First-principles data

With HSE, we obtain for Cd replacing Ga paired with Mn replacing Ga (Cd_Ga–Mn_Ga) in gallium nitride (charge -1, spin 2, about Cs symmetry, nucleus: Ga with 4 N at 1.91 to 1.95 Å, 3.21 Å from the atom with the most spin, mean of 2 alike) an e²qQ/h for ⁶⁹Ga of -11.6 MHz, an asymmetry parameter η of 0.33, a Voronoi atomic spin population ρ of 0.007 electrons, a s-orbital spin population in the atom's PAW sphere of 0.002 electrons, a PAW-sphere p spin population of the atom of 0.003 electrons and a d-orbital spin population in the atom's PAW sphere of 0.001 electrons. With r2SCAN on HSE06 geometries, we obtain for Fe on Ga's site next to Li on Ga's site in β-Ga2O3 in C2/m (charge 0, spin 5/2, on the Ga site with 4 O at a mean 1.84 Å and the Ga site with 6 O at a mean 2.00 Å, about C1 symmetry, nucleus: Ga with 6 O at 1.92 to 2.09 Å, 5.61 Å from the atom with the most spin) an e²qQ/h for ⁶⁹Ga of 12.2 MHz and a Voronoi atomic spin population ρ of -0.007 electrons.